Formula, Space group, System, Functional, Remark, Formation energy [eV/atom]
Zn0.5Mg0.5V2O4, "I41/a, no. 88", substitutionally disordered alloy, r2SCAN+U, -, -2.52
Fe0.5Sn0.5Pt3, Pm-3m, random alloy, r²SCAN, -, -0.33
tetragonal ordered CuIn0.5Al0.5S2, "I-4, no. 82", -, r²SCAN, -, -0.80
tetragonal Ga2ZnSiAs4, "I-42m, no. 121", -, r²SCAN, -, -0.37
orthorhombic BaSbF5, "Pbcm, no. 57", -, r²SCAN, -, -3.27
Cd0.625Sn0.375Se, "P63mc, no. 186", substitutionally disordered alloy, r2SCAN+rVV10, "The cell didn't keep the structure that is given, since its atoms moved up to 2.0 Å from their sites and it was strained by 6%, so its values are those of a distorted form", -0.53
Cr0.25Ta0.75B2, "P6/mmm, no. 191", substitutionally disordered alloy, r²SCAN, -, -0.61
h-RuZrAs, -, -, r²SCAN, -, -0.94
rhombohedral Sb2Te2S, "R-3m, no. 166", -, r2SCAN+rVV10, -, -0.19
tetragonal Al4NiLa2Ge2, "I4/mmm, no. 139", -, r²SCAN, -, -0.67
rhombohedral Au2Ba3, "R-3m, no. 166", -, r2SCAN+rVV10, -, -0.59
SrLaMnSnO6, P1, -, r2SCAN+U, -, -2.76
orthorhombic Pd6Pr3Sb5, "Pmmn, no. 59", -, r²SCAN, -, -0.96
tetragonal In2CuAsSe2, "I-4m2, no. 119", -, r2SCAN+rVV10, -, -0.47
monoclinic Tc2MnO8, "C2/m, no. 12", -, r2SCAN+rVV10, -, -1.64
rhombohedral TiCr3Te8, "R-3m, no. 166", -, r2SCAN+rVV10, -, -0.46
ZnGe0.357Si0.643As2, "I-42d, no. 122", substitutionally disordered alloy, r²SCAN, -, -0.26
La2MgRhO6, P21/c, -, r²SCAN, -, -2.79
ScGdO3, "Ia-3, no. 206", substitutionally disordered alloy, r²SCAN, -, -3.75
orthorhombic RuCl2F, "Immm, no. 71", -, r2SCAN+rVV10, -, -1.15
Pb0.933Ru0.067Te, "Fm-3m, no. 225", substitutionally disordered alloy, r2SCAN+rVV10, -, -0.40
V0.75Ge0.25O2, "Pmma, no. 51", substitutionally disordered alloy, r2SCAN+U, -, -2.32
monoclinic Zr4N3, "C2/m, no. 12", -, r²SCAN, -, -1.71
monoclinic SnAlIn2Se6, "C2/c, no. 15", -, r2SCAN+rVV10, -, -0.60